amorphous phase of InGaZnO4 (3 K/ps quench), O atom (bonded to 2 In, 1 Ga and 1 Zn; 2.87 Å from the defect) at an O vacancy holding two H (charge 0; as two H on metals; the missing O was bonded to 2 In and 1 Ga; nearest metals Ga at 1.9 Å, In at 2.0 Å, In at 2.5 Å, Zn at 3.1 Å and Ga at 3.4 Å) by r²SCAN (remark: such values missed their lab check; a learned potential made the glass; the sign means little, as η is near 1) → nuclear quadrupole coupling constant C_Q of ¹⁷O 2.39 MHz, η (EFG) 0.90